{"formula": "interstitial molecular H2 in low-density amorphous InGaZnO4 (ρ = 4.75 g/cm³)", "xc": "HSE06 (relaxed in HSE06)", "remark": "a learned potential made the glass; not checked against measurements", "H2 dissociation barrier standard deviation (lowest single hop to M–H + OH, over sites next to voids, defect charge 0) [eV]": 0.09}
{"formula": "interstitial H2 molecule in amorphous In-Ga-Zn oxide (In:Ga:Zn = 2:1:3)", "xc": "DD-PBE0", "remark": "a learned potential made the glass; not checked against measurements", "H2 dissociation barrier standard deviation (lowest single hop to M–H + OH, over sites next to voids, defect charge 0) [eV]": 0.17, "standard deviation across sites adjoining voids of the lowest barrier height ΔE‡ for one-step relocation of H2 (net charge 0) [eV]": 0.37}
{"formula": "(H2)_i in a-Ga2O3", "xc": "HSE06", "remark": "a learned potential made the glass; not checked against measurements", "H2 dissociation barrier standard deviation (lowest single hop to M–H + OH, over sites next to voids, defect charge 0) [eV]": 0.34, "standard deviation across sites adjoining voids of the lowest barrier height ΔE‡ for one-step relocation of H2 (net charge 0) [eV]": 0.22}
{"formula": "interstitial H2 molecule in amorphous In-Ga-Zn oxide (In:Ga:Zn = 3:1:2)", "xc": "HSE06", "remark": "a learned potential made the glass; not checked against measurements", "H2 dissociation barrier standard deviation (lowest single hop to M–H + OH, over sites next to voids, defect charge 0) [eV]": 0.24, "standard deviation across sites adjoining voids of the lowest barrier height ΔE‡ for one-step relocation of H2 (net charge 0) [eV]": 0.46}
{"formula": "molecular H2 at an interstitial site in a-In-Ga-O (In:Ga atomic ratio 1:2)", "xc": "HSE06", "remark": "a learned potential made the glass; not checked against measurements", "H2 dissociation barrier standard deviation (lowest single hop to M–H + OH, over sites next to voids, defect charge 0) [eV]": 0.19, "standard deviation across sites adjoining voids of the lowest barrier height ΔE‡ for one-step relocation of H2 (net charge 0) [eV]": 0.54}
{"formula": "interstitial H2 molecule in amorphous In-Ga-Zn oxide (In:Ga:Zn = 5:1:3)", "xc": "r2SCAN", "remark": "a learned potential made the glass; not checked against measurements", "H2 dissociation barrier standard deviation (lowest single hop to M–H + OH, over sites next to voids, defect charge 0) [eV]": 0.16, "standard deviation across sites adjoining voids of the lowest barrier height ΔE‡ for one-step relocation of H2 (net charge 0) [eV]": 0.68}
{"formula": "molecular H2 at an interstitial site in a-In-Ga-O (In:Ga atomic ratio 2:1)", "xc": "HISS", "remark": "a learned potential made the glass; not checked against measurements", "H2 dissociation barrier standard deviation (lowest single hop to M–H + OH, over sites next to voids, defect charge 0) [eV]": 0.26, "standard deviation across sites adjoining voids of the lowest barrier height ΔE‡ for one-step relocation of H2 (net charge 0) [eV]": 0.43}